Simulation summary

According to ωB97M-V/SMD//B3LYP-D4 with no outer waters, [Ag(C$_{2}$H$_{3}$N$_{3}$)$_{2}$]⁺(aq) (linear, singlet, ligand bound by 2 ring N, protonated at ring N ×2; ligand, in any protonation state: 1,2,4-triazole) has an intrinsic atomic orbital charge on Ag of 0.68 e, a mean intrinsic atomic orbital charge per 1,2,4-triazole ligand of 0.16 e and an intrinsic atomic orbital charge on the most positive H of 0.389 e.
According to HSE06, B on Si's site next to C on Si's site in 3C-SiC (space group F-43m) (in its lowest form at each charge) (remark: the pair may not be bound; not checked against measurements) has a change in formation energy at a hydrostatic volume change of -1.5% (charge -1, Fermi level at the valence band top) of -357 meV, a change in formation energy at a hydrostatic volume change of +1.5% (charge -1, Fermi level at the valence band top) of 343 meV, a change in formation energy at -2% biaxial strain in the (001) plane in the most favourable orientation (charge -1, Fermi level at the valence band top) of -734 meV, a change in formation energy at +2% biaxial strain in the (001) plane in the most favourable orientation (charge -1, Fermi level at the valence band top) of 447 meV, a change in formation energy at -1% strain under uniaxial stress along [110] in the most favourable orientation (charge -1, Fermi level at the valence band top) of -240 meV and a change in formation energy at +1% strain under uniaxial stress along [110] in the most favourable orientation (charge -1, Fermi level at the valence band top) of 118 meV.
According to r2SCAN+rVV10 with HSE06 band edges, Pb on In's site in In3AlAs4 (space group P-43m) (an ordered alloy, in the growth that favours it most, with chemical potentials relative to the elements of -0.17 eV for Pb and -0.72 eV for In) (remark: not checked against measurements) has a formation energy with Fermi level at valence band top (charge +1) of -0.04 eV and a formation energy with Fermi level in mid gap of 0.48 eV.
According to rev-vdW-DF2//r2SCAN+rVV10, the reaction OH* + H2S → SH* + H2O (surface group's replacement) on amorphous InGaZnO4 with 6.9 OH per nm² (1.16 nm² cell) (remark: not checked against measurements; one patch of a glass that a learned potential made; other bonds change too) has a reaction energy (from the separated reactants to the separated products) of -0.08 eV, a reaction energy (from the separated reactants to the adsorbed products, before desorption) of -1.03 eV and a desorption energy of the gaseous product of 0.95 eV.